Within rev-vdW-DF2, N–O bond cleavage in adsorbed NO, leaving N* and O*, on Al3Ta(110) with Al termination is found to have a stretched N-O bond length in the TS geometry (bond breaking) of 1.56 Å, a rigid-slab imaginary frequency at the first-order saddle point, given as a positive number of 354 cm-1, a net charge on the adsorbate at the saddle point (Bader partitioning) of -2.29 e and a ΔZPE‡ (forward) of -0.04 eV.